ScNb3Si4Se4 [#99]; r2SCAN+rVV10; formation energy per atom: -0.87 eV per atom
HfTa2C3 [#71]; RPBE; hydrogen adsorption energy calculated with the RPBE functional: 0.32 eV
BaAgScTe3 [Cmcm]; r2SCAN+rVV10; formation energy per atom: -1.35 eV per atom
α-molybdenum digermanide; r²SCAN; theoretical density: 8.49 g/cm3; formation energy with respect to competing phases: -78 meV/atom; cohesive energy per atom: 4.60 eV per atom; density of states at the Fermi level: 0.10 per eV per atom; vs experimental value: MoGe2 (β, MoSi2 type, I4/mmm): density 8.91 g/cm³ (X-ray)
In3Si4S3 [#164]; HSE; calculated bandgap energy: 1.54 eV
Ba3CaSn2RuO10 (001) [#2]; r²SCAN (remark: on (001), O next to Ba and Ca, H to Ba and O); r2SCAN activation energy for dissociation of adsorbed H2O: 0.12 eV
Zr2NbC3 [C2/m]; r²SCAN; formation energy per atom: -0.90 eV per atom
Ca2AgSi2 [#12]; GGA-PBEsol; formation energy per atom: -0.51 eV per atom
Sc3Hf2TiC4 [C2/m]; r²SCAN; magnetic moment per atom: 0.00 μB/atom
2H-strontium nickelate; HSE; calculated minimum vertical gap between the valence and conduction bands: 3.19 eV
Zr3N2F6 (10-11) [#189]; r²SCAN (remark: perhaps lowered by a distortion); surface energy per unit area: 0.97 J/m2
Ga4GeSb2Se [I-42m], Zn on Ga's site; the study of a defect (r2SCAN+rVV10, against HSE06's band edges); formation energy of the defect with the Fermi level at mid-gap, under growth conditions that favour it: 0.68 eV